DFT results

DFT-r2SCAN predicts that Co3Rh2Pt in Cmcm has a net magnetization of 1.33 μB/atom.

r²SCAN+U predicts that rhombohedral Mo₇La₇O₃₀ in R-3 has a spin-spiral stabilization energy relative to the most stable collinear configuration of 0.0 meV per magnetic atom, a departure from collinearity between the closest mutually rotated neighbouring moments in the spiral of 0.00 degrees and a spin-spiral rotation angle per unit length of 0 ° per nm.

r²SCAN+DMFT on the frontier bands at 600 K gives monoclinic VY₂O₅ in C2/c an instantaneous m_loc along one axis (DMFT, frontier bands) of 1 Bohr magnetons.

DFT-HSE06 gives tetragonal ordered Mg₀.₅Zn₀.₅Sn₀.₅Si₀.₅As₂ in I-4 a calculated energy band gap of 1.63 eV.

PBEsol+DMFT at 600 K with a fixed double counting, paramagnetic predicts that orthorhombic Pd₂V in Immm (double counting: fixed, bands: pbesol, kelvin: 600) has a DMFT gap in the paramagnetic phase of 0.0 eV, an effective mass enhancement from dynamical mean-field theory of 1.50, a DMFT Sommerfeld coefficient Cel/T per formula unit of 8.9 mJ/(mol K²), a largest long-lived local moment along one axis in paramagnetic DMFT of 0.60 Bohr magnetons and a maximum root-mean-square z component of the instantaneous local moment in DMFT of 2.10 Bohr magnetons.

r²SCAN+rVV10 gives the (11-22) surface plane of trigonal Cd₃Tl₂Te₄ in P-3m1 an E_surf of 0.36 J m⁻².

DFT-r2SCAN predicts that orthorhombic calcium magnesium oxide in Cmc2₁ has a mass per unit volume of 3.13 g/cm3, an energy relative to competing phases of 73 meV/atom and a cohesive energy (E_coh) of 5.39 eV per atom.

r²SCAN+U predicts that triclinic Ti₈Fe₂O₁₉ in P-1 has a net magnetization of 0.00 μB/atom.

DFT-r2SCAN gives Mg3IrO6 in R-3 a mass per unit volume of 5.54 g/cm3, an energy relative to competing phases of 27 meV/atom and a cohesive energy (E_coh) of 5.00 eV per atom.

DFT-r2SCAN gives tetragonal AuRuTa₂ in P4/mmm an E_f of -0.19 eV per atom.

DFT-r2SCAN gives monoclinic BiYLaSrSe₆ in P2₁/c an average volume per atom of 27.8 A^3/atom.

DFT-r2SCAN gives SrScZrN3 in P4/nmm an average volume per atom of 14.0 A^3/atom.